Simulation summary

LAK on r²SCAN geometries predicts that an O atom (bonded to 2 Ga and 1 Zn; 3.49 Å from the defect) at interstitial H (charge -1; as H on metal; nearest metals Zn at 1.7 Å, Zn at 1.8 Å, Zn at 2.9 Å, In at 3.0 Å and Ga at 3.6 Å) in low-density amorphous InGaZnO₄ (5.24 g/cm³) (remark: such values missed their lab check; a learned potential made the glass; usually not the lowest form at this charge; includes a lasting rearrangement of the glass) has a quadrupole coupling C_Q of ¹⁷O of 4.78 MHz.